Calculated properties

DFT-PBEsol gives the band of the bend of GeH bonded to three Ge (the lower in wavenumber of 2 such; one mode per cell) at the reacting site after the step O-H* + Hf(NMe2)4 → O-Hf(NMe2)3* + HNMe2 on fully passivated Ge(100)-2×1 with one OH on each dimer atom along one side of the row and one H on each along the other (1.3 nm² cell) (remark: not checked against measurements; the product may have lower forms; rough, from few k-points) an integrated IR absorption intensity per cell, summed over both in-plane polarisations of 280 km/mol.
r2SCAN+rVV10 predicts that the band of the bend of SiH bonded to C and two Si (mixed with the C-Si stretch of SiH3 bonded to C; skeletal bend at C bonded to four Si; the higher in wavenumber of 2 such; one mode per cell) at the reacting site after the step SiH4(g) → SiH3* + H* (at the two atoms of one dimer (bare Si and bare C)) on bare silicon (001) surface with a 2×1 reconstruction (2.4 nm² cell) (remark: not checked against measurements; this method's intensities are noisy on Si and Ge, and weak ones by twofold or more; the structure has an imaginary mode, so may not be a minimum; the product may have lower forms) has an IR intensity per cell with the field normal to the surface of 25 km/mol.
r2SCAN+rVV10 predicts that the band of the rock of CH3 bonded to N (mixed with the rock of CH3 bonded to C; the 2nd highest in wavenumber of 3 such; 5 modes per cell) at the reacting site after the step N-H* + Hf(NEtMe)4 → N-Hf(NEtMe)3* + HNEtMe on AlN(10-10) slab with a single H adsorbed on every top-layer N and a single NH2 on every top-layer Al (0.9 nm² cell) (remark: not checked against measurements; noisy force constants; the product may have lower forms) has an IR intensity per cell with the field normal to the surface of 7.2 km/mol.
rev-vdW-DF2 gives the band of the rock of CH3 bonded to N (mixed with the rock of CH3 bonded to C; the lower in wavenumber of 2 such; 4 modes per cell) at the reacting site after the step O-H* + O-Hf(NEtMe)3* → (O)2Hf(NEtMe)2* + HNEtMe (earlier: Hf(NEtMe)4 binds at O-H and loses NEtMe as HNEtMe) on amorphous SiO2 surface carrying 4.1 × 10¹⁴ OH/cm² (1.5 nm² cell) (remark: not checked against measurements; one small patch, and a learned potential made the glass; the product may have lower forms) an IR intensity per cell with the field normal to the surface of 4.3 km/mol.